Simulation summary

The etch step (*O)2SiF2 + HCl(g) → (*O)SiClF2 + *OH (HCl breaking the Si-O back bond; once the site has reacted with 1 HF) on a-SiO2 surface at a coverage of 4.1 F nm⁻² (1.45 nm² slab cell, reaction at the Si with starting bonds of 1.56 and 1.57 Å to F and 1.60 and 1.60 Å to O, of which the 1.60 Å one is cleaved) was studied in transition-state theory on HSE06-D3(BJ)//r²SCAN+rVV10 with a CCSD(T) cluster correction (remark: r2SCAN+rVV10 missed its lab check on barriers; one patch of a glass that a learned potential made; one site of one small amorphous model; the surface is metastable, as it has a lower form), where its log10 of the rate of crossing the barrier in s⁻¹ (from the gas at 1 Torr, per free site, 25 °C) equals -21.0, its log10 of the rate of crossing the barrier in s⁻¹ (from the gas at 1 Torr, per free site, 250 °C) equals -11.1, its log10 of the rate of crossing the barrier in s⁻¹ (from the gas at 1 Torr, per free site, 600 °C) equals -5.7, its log10 of the rate constant of crossing the barrier in s⁻¹ (from the adsorbed state, 25 °C) equals -15.8 and its log10 of the rate constant of crossing the barrier in s⁻¹ (from the adsorbed state, 250 °C) equals -4.4.
Within transition-state theory on HSE06-D3(BJ)//r²SCAN+rVV10 with a ωB97M-V cluster correction, the reaction Ge-H* + Si2Cl6 → Ge-Cl* + SiH(SiCl3)Cl2 (ligand's swap with surface hydrogen; SiCl3 = trichlorosilyl) on H-covered Ge(100)-(2×1) at 1 ML (one H per dimer atom) (1.28 nm² supercell) (remark: not checked against measurements) is found to have a log10 of the rate of crossing the barrier in s⁻¹ (from the gas at 1 Torr, per free site, 100 °C) of -11.1, a log10 of the rate of crossing the barrier in s⁻¹ (from the gas at 1 Torr, per free site, 200 °C) of -8.6, a log10 of the rate of crossing the barrier in s⁻¹ (from the gas at 1 Torr, per free site, 300 °C) of -7.0, a log10 of the rate of crossing the barrier in s⁻¹ (from the gas at 1 Torr, per free site, 400 °C) of -5.9, a log10 of the rate constant of crossing the barrier in s⁻¹ (from the adsorbed state, 100 °C) of -7.4 and a log10 of the rate constant of crossing the barrier in s⁻¹ (from the adsorbed state, 200 °C) of -3.1.